DFT results

| formula | space group | functional | mass per unit volume [g/cm³] | formation energy with respect to competing phases [meV atom⁻¹] | cohesive energy per atom [eV atom⁻¹] | electronic density of states at the Fermi level N(E_F) [per eV per atom] |
|---|---|---|---|---|---|---|
| ReMnB2 | Amm2 | DFT (r2SCAN) | 11.67 | 44 | 6.11 | 0.33 |